According to DFT (r2SCAN), the silicon adatom on the mixed rhodium–silicon termination of MnP-type RhSi(010) (unreconstructed surface) (remark: not checked against measurements) has an E_form^eff (T = 300 °C, vs. bulk crystal at exact stoichiometry) of 0.35 eV. At the RPBE level, a missing titanium atom at the C54 TiSi₂(111) surface terminated by silicon (ideal cut, with a the shortest axis and c the longest) (remark: not checked against measurements; another, rearranged cut of this plane is lower) shows an E_form^eff (T = 300 °C, vs. bulk crystal at exact stoichiometry) of 0.95 eV. According to DFT (PBEsol), Ta-Si divacancy in Ta2Si in I4/mcm (remark: the same calculation in r2SCAN missed its lab check on diffusion in compounds) has an effective formation energy at 300 °C and exact stoichiometry of 5.21 eV. According to DFT (PBEsol), interstitial Hf in HfSi2 in Cmcm (remark: not checked against measurements; its lowest form is Hf on Si's site plus Si interstitial) has an effective formation energy at 300 °C and exact stoichiometry of 6.19 eV and a binding energy of the complex (Hf on Si's site and Si interstitial, isolated defects minus complex) of 0.60 eV. At the DFT (r2SCAN) level, a surface Sc vacancy on L1_2-Al₃Sc(211) with Al/Sc termination (unreconstructed surface, lowest-energy termination) (remark: not checked against measurements) shows an E_form^eff (T = 300 °C, vs. bulk crystal at exact stoichiometry) of 0.64 eV. At the DFT (r2SCAN) level, Al on Ti's site paired with one Ti vacancy in Al3Ti in I4/mmm (D022 structure) (remark: this method missed its lab check on diffusion in compounds) shows an effective formation energy at 300 °C and exact stoichiometry of 2.73 eV. According to RPBE, the Li vacancy on Al/Li-terminated L12 Al3Li(111) (top atoms shifted to the lowest form found in the cut's own cell) (remark: not checked against measurements; its lowest form is Al vacancy plus Al on Li's site; this form of the face wouldn't be stable in equilibrium) has an E_form^eff (T = 300 °C, vs. bulk crystal at exact stoichiometry) of 0.55 eV.